Simulation summary

r2SCAN gives CrVO4-type aluminium phosphate (element: O) an average O 1s screening shift of 3.09 eV.